Computed values

Task: estimate the PET-OMat-S (machine-learned potential) result for FePt2Au in P4/mmm, #123.
Answer: mean atomic volume 15.4 A^3/atom

Q: What does HISS+SOC give for the (010) surface of La5P4As in Immm (12.0 Å film)?
A: The theoretical minimum direct energy gap is 0.286 eV.

Q: What does EAM (force field) give for Ta16AgAu in C2/m, #12?
A: The bulk modulus K is 174 GPa.

Task: estimate the r2SCAN meta-GGA result for Ti7FeCo5 in Cm, #8 (remark: doubtful).
Answer: near-Fermi-level density of states (DOS, window half-width ≈ 0.4 eV) 1.012 states/eV per atom, spin polarization near the Fermi level -10.21 % and largest atomic spin magnetic moment 2.428 μ_B

Q: What does HLE17 give for a neutral Ti(Hf) center (site 2 of 4) in a sheet of Hf4TiSSe9 (30-site supercell)?
A: The EA is 6.58 eV.

Q: What does MACE-MPA-0 (machine-learned potential) give for a (11-20) slab of Sc2AsSe in R-3m, #166 (9.5 Å slab)?
A: The E_surf is 1.02 J m⁻².

Task: estimate the HSE06 hybrid DFT result for a (010) slab of MnCo3Ga2 in Cmmm, #65 (11.9 Å slab) (remark: doubtful: the cells may be in different spin or electronic states, so their differences needn't come from the stated change).
Answer: net magnetization 1.27 Bohr magnetons per atom

Q: What does r2SCAN+rVV10 give for a Zn(In) center in Ni2AuIn2 in P4/mbm, #127 (1 in every 12 substituted)?
A: The substitutional energy is 0.36 eV.

Q: What does PBEsol+DMFT give for the (110) surface of HfPtNiIn in F-43m (6.8 Å film)?
A: The largest screened d-shell local moment in the paramagnetic phase is 0.087 μ_B, the largest instantaneous d-shell magnetic moment is 1.015 μ_B and the mass enhancement factor is 1.150.

Task: estimate the MACE-MPA-0 (machine-learned potential) result for an Au(Si) center in pyrite-type SiN2 (1 in every 8 substituted).
Answer: substitutional energy 4.98 eV

Task: estimate the HSEsol result for a Ti(In) center (6-fold site) in Pd2In3 in P-3m1, #164 (1 in every 18 substituted).
Answer: near-Fermi-level density of states (DOS, window half-width ≈ 0.4 eV) 0.282 states/eV per atom

Task: estimate the HSE06 hybrid DFT result for BaSrTaNbO6 in F-43m, #216.
Answer: near-Fermi-level density of states (DOS, window half-width ≈ 0.4 eV) 0.226 states/eV per atom

Q: What does DFT-LDA give for ZrCuGa in F-43m, #216 (remark: doubtful: it includes the strain energy of another functional's geometry)?
A: The ΔHf is -0.44 eV per atom.

Task: estimate the r2SCAN+SOC result for a neutral v(Au) center (next to 3 As) in Ba2Au2SnAs in P-6m2, #187 (24-atom simulation cell, with respect to the elemental phases) (remark: doubtful: it includes the strain energy of another functional's geometry).
Answer: formation energy E_f 0.91 eV

Q: What does SevenNet-0 (machine-learned potential) give for PbS2 in Pa-3?
A: The ΔHf is -0.25 eV per atom.

Task: estimate the r2SCAN meta-GGA result for a Te(Se) center (5-fold site) in BaBiSe3 in P-1, #2 (1 in every 18 substituted).
Answer: substitutional energy 0.54 eV

Q: What does DFT (PBEsol) give for Sr2Ag2PBi in P3m1, #156?
A: The bulk modulus K is 46 GPa.

Task: estimate the DFT (PBEsol) result for Rh2AsBi in P21/c, #14.
Answer: mean atomic volume 18.1 A^3/atom

Q: What does HSE06+D3(BJ) give for Sb substituting for Te in Hf3S5Te in P3m1 (1 in 4)?
A: The substitutional energy is 1.39 eV.

Q: What does SevenNet-0 (machine-learned potential) give for O substituting for N (next to 6 Zr) in HfZr3N4 in P4/mmm (1 in 16)?
A: The substitutional energy is -1.21 eV.

Task: estimate the r2SCAN meta-GGA result for a Pb(Mn) center in B2 NiMn (1 in every 16 substituted).
Answer: lattice parameter a 2.943 Å, average distance from the dopant site to its 8 nearest neighbors 2.637 Å and relative variation of the volume per atom 2.410 %

Q: What does HSE06 hybrid DFT give for ordered Hf0.5Ti2.5N2 in P-1, #2?
A: The near-Fermi-level density of states (DOS, window half-width ≈ 0.4 eV) is 0.370 states/eV per atom.

Task: estimate the MACE-MPA-0 (machine-learned potential) result for a vanadium-for-indium substitution in chalcopyrite AgInSe2 in I-42d, #122 (1 in every 8 substituted).
Answer: substitutional energy 0.42 eV

Task: estimate the r2SCAN meta-GGA result for a Cr(Mo) center (site 1 of 2) in δ-MoN in P63mc, #186 (1 in every 16 substituted).
Answer: lattice parameter a 5.724 Å, c 5.604 Å, average distance from the dopant site to its 6 nearest neighbors 2.115 Å and relative variation of the volume per atom -1.054 %